With DFT-r2SCAN, we obtain for P at a vacancy trap site in copper in #225 (P adjacent to 12 Cu) a d_min(P-Cu) of 2.53 Å and a P offset from the closest perfect-lattice Cu position (a vacancy) of 0.00 Å.